Simulation summary

When the (0 1 0) surface of CaBiO2Cl [P2_1/m] (6.1 Å thick) is calculated with DFT (r2SCAN), the E_vac − E_CBM is 2.0 eV.
When a two-dimensional crystal of ordered ZrSnS3.5Se0.5 [Pm] (layer count 2) is calculated with DFT (LDA) (remark: doubtful), the E_vac − E_CBM is 6.4 eV.
When the (11-20) surface of LiVSe2 [R3m] (13.4 Å thick) is calculated with DFT (r2SCAN), the E_vac − E_CBM is 4.3 eV.
We ran TASK on the (1 0 0) surface of Cs2Te3 [Immm] (8.8 Å thick) and found that its E_vac − E_CBM is 2.1 eV.
We ran hybrid DFT (HSE06) on the (1 0 0) surface of SrSnS2 [P2_1/m] (8.4 Å thick) and found that its E_vac − E_CBM is 3.0 eV.
We ran DFT (r2SCAN) on the (110) surface of InNbO4 [C2/m] (11.1 Å film) and found that its E_vac − E_CBM is 3.4 eV.
When the (1 0 0) surface of ScTaCo2Bi2 [Pmn2_1] (4.3 Å thick) is calculated with r2SCAN+rVV10, the E_vac − E_CBM is 3.9 eV.
When a neutral yttrium-on-indium antisite defect in a sheet of YInI6 (32-atom host supercell) is calculated with DFT (r2SCAN), the E_vac − E_CBM is 4.6 eV.